According to r2SCAN meta-GGA, La$_2$C$_2$Te (C2/m) has a formation energy of -1.00 eV atom⁻¹. At the PBE0 level, cubic double perovskite Cs2NaBiF6 shows a formation energy of -2.73 eV atom⁻¹. At the r2SCAN meta-GGA level, CaCoO3 (Pm-3m) shows a formation energy of -1.91 eV atom⁻¹. According to r2SCAN+U, Cu3CrF12 (R-3c) has a formation energy of -2.03 eV atom⁻¹. At the r2SCAN meta-GGA level, UO$_3$ (Pnma) shows a formation energy of -3.21 eV atom⁻¹. Experimentally, UO3 (phase not stated) has a formation enthalpy of -294 kcal/mol, or -3.187 eV/atom (298 K). At the r2SCAN+U+rVV10 level, NaMnRuBr$_6$ (P312) shows a formation energy of -0.97 eV atom⁻¹. At the r2SCAN meta-GGA level, BiIBr$_3$ (F222) shows a formation energy of -0.63 eV atom⁻¹. At the r2SCAN meta-GGA level, SrCeN$_2$ (P4/mmm) shows a formation energy of -1.15 eV atom⁻¹. At the rev-vdW-DF2 level, Cs$_2$Se (P4$_2$/mnm) shows a formation energy of -0.99 eV atom⁻¹. According to r2SCAN meta-GGA, RbBF$_4$ (R3m) has a formation energy of -3.23 eV atom⁻¹. Experiment gives RbBF4 (Pnma) a formation enthalpy of -1880 kJ/mol. According to r2SCAN+rVV10, PBr$_2$Cl (P$\bar{1}$) has a formation energy of -0.55 eV atom⁻¹. According to r2SCAN+rVV10, CaBe(OH)$_4$ (I4$_1$/a) has a formation energy of -1.94 eV atom⁻¹. At the r2SCAN+U level, Cs$_3$CoCl$_5$ (I4/mcm) shows a formation energy of -1.92 eV atom⁻¹. At the r2SCAN meta-GGA level, NaBiSnS$_4$ (P2/c) shows a formation energy of -0.68 eV atom⁻¹. At the r2SCANh level, Ra2BaWO6 (Fm-3m) shows a formation energy of -2.81 eV atom⁻¹. According to r2SCAN+rVV10, IrSeBr (R$\bar{3}$) (no spin) has a formation energy of -0.33 eV atom⁻¹.